Computed values

- an N dangling bond (backed by three Ga) with added H near the interface of Al2O3 on GaN(0001), 1.3 Å into the GaN from interface 2, the N face, (000-1), of GaN against Al2O3: HISS (remark: one site in one model; shallow levels aren't counted; a lower structure may be missing) stable charge across the gap of GaN 0.00 e
- interstitial H near Si3N4-covered polar faces of GaN, 2.5 Å into the amorphous Si3N4 from interface 2, the N face, (000-1), of GaN against Si3N4, bonded to 1 N at charge +1, bonded to 1 Si at charge -1: HSE06 (remark: one site in one model; shallow levels aren't counted) stable charge across the gap of GaN 1 e